Simulation summary

hexagonal Mg₃PtAl₃Ge₂ [P6̄2m, no. 189] | r2SCAN meta-GGA | nearest neighbours (Pt–Al): 2.59 Å | nearest neighbours (Al–Ge): 2.61 Å | nearest neighbours (Mg–Pt): 2.71 Å
Y2CoNiGe4 [Amm2] | r2SCAN meta-GGA | nearest neighbours (Co–Ge): 2.25 Å | nearest neighbours (Ni–Ge): 2.27 Å | nearest neighbours (Y–Ge): 3.08 Å
orthorhombic CaCo₂Si₃ [Cmcm, no. 63] | r2SCAN meta-GGA | nearest neighbours (Co–Si): 2.26 Å | nearest neighbours (Ca–Si): 2.99 Å
Lu2Mo2C3 [C2/m] | r2SCAN meta-GGA | nearest neighbours (Mo–C): 2.03 Å | nearest neighbours (Lu–C): 2.34 Å
monoclinic V(PO₄)(OH) [C2/c, no. 15] | r2SCAN+U | nearest neighbours (H–O): 0.97 Å | nearest neighbours (P–O): 1.53 Å | nearest neighbours (V–O): 1.88 Å
rhombohedral Ba₃GdLuS₆ [R3̄c, no. 167] | r2SCAN+rVV10 | nearest neighbours (Lu–S): 2.65 Å | nearest neighbours (Gd–S): 2.80 Å | nearest neighbours (Ba–S): 3.14 Å
rhombohedral Pu₄ZrO₁₀ [R3̄m, no. 166] | r2SCAN+U | nearest neighbours (Zr–O): 2.15 Å | nearest neighbours (Pu–O): 2.30 Å
orthorhombic ordered ZrBr₀.₅Cl₂.₅ [Amm2, no. 38] | r2SCAN+rVV10 | nearest neighbours (Zr–Cl): 2.53 Å | nearest neighbours (Zr–Br): 2.71 Å